Na₂CdGeO₄ (I-42m, No. 121) was studied in HSE06, where its calculated smallest direct band-gap energy Eg,dir equals 3.89 eV.

CrWCl6 (Cm) was studied in r²SCAN, where its calculated energy band gap equals 0.86 eV.

Within r²SCAN+rVV10, Ca₅SiSb₂ (P-3m1, No. 164) is found to have an E_form of -0.78 eV atom⁻¹.

Within r²SCAN, Y₃Au₇In₂ (Immm, No. 71) is found to have a magnetic moment of 0.00 μB per atom.

RaS·8H₂O (Amm2, No. 38) was studied in r²SCAN+rVV10, where its E_form equals -1.14 eV atom⁻¹.

TiV₂H (P4/nmm, No. 129) was studied in r²SCAN, where its calculated energy band gap equals 0.00 eV.

Within PBE, Ta5Ir2B12 (R3m) is found to have a density of 12.66 g/cm3, an energy relative to competing phases of 23 meV per atom, a cohesive energy (E_coh) of 7.40 eV atom⁻¹ and a DOS at EF of 0.26 per eV per atom.

germanium difluoride (I-4, No. 82) was studied in HSE06, where its calculated energy band gap equals 4.43 eV.

Within r²SCAN+U, Ba₃MnO₄ (P-1, No. 2) is found to have a volume of 18.9 Å³ per atom.

Within r²SCAN, HfWRe (Cmcm, No. 63) is found to have an E_form of -0.32 eV atom⁻¹.

Re₂Rh₂Ir (Cmcm, No. 63) was studied in r²SCAN, where its bulk modulus equals 358 GPa.

NaPS₂ (R-3m, No. 166) was studied in HSE06, where its calculated energy band gap equals 1.36 eV.

Within r²SCAN, ZrFeIr4 (I4/mmm) is found to have a maximum local magnetic moment of 3.15 μB, a μ_0M_s of 0.00 T, a Fermi-level spin polarization magnitude of 0.0 % and a magnetic energy difference ΔE = E_other − EFM (lowest-energy other order) of -88 meV per magnetic atom.

MgMn₂Cr₂O₈ (Imm2, No. 44) (element: Li) was studied in the filling of voids (a learned potential's choice of filling), where its number of Li atoms inserted per formula unit equals 1.

dicalcium germanide (Pnma, No. 62) was studied in r²SCAN, where its density equals 3.04 g/cm3, its energy relative to competing phases equals -74 meV per atom and its cohesive energy (E_coh) equals 3.41 eV atom⁻¹.

Within r²SCAN, NaLi₃Pt₂Bi₂ (Pmm2, No. 25) is found to have an E_form of -0.49 eV atom⁻¹.

CaLuRh₂In₂ (P2₁/m, No. 11) was studied in r²SCAN, where its E_form equals -0.72 eV atom⁻¹.

RbSrCuC₄ (Pmm2, No. 25) was studied in HSE06, where its calculated smallest direct band-gap energy Eg,dir equals 2.32 eV and its density equals 3.42 g/cm3.

Li₄NCl (R-3m, No. 166) was studied in r²SCANh, where its calculated energy band gap equals 2.88 eV.

ScRh₆As₄ (P-6m2, No. 187) was studied in r²SCAN, where its E_form equals -0.70 eV atom⁻¹.

Within r²SCAN+rVV10, Nb₂CCl₂ (R-3m, No. 166) is found to have a density of 5.32 g/cm3, an energy relative to competing phases of -19 meV per atom, a cohesive energy (E_coh) of 6.03 eV atom⁻¹ and a DOS at EF of 0.34 per eV per atom.

Within r²SCAN, CoBO3 (R-3c) is found to have a density of 5.01 g/cm3, an energy relative to competing phases of 42 meV per atom and a cohesive energy (E_coh) of 5.78 eV atom⁻¹.

Within r²SCAN, lithium monoboride (P-42m, No. 111) is found to have an E_form of 0.11 eV atom⁻¹.

Within PBE, LTB (C2, No. 5) is found to have an E_form of -2.34 eV atom⁻¹. In experiments on Li2B4O7 (I41cd), the formation enthalpy is -804 kcal/mol (298 K).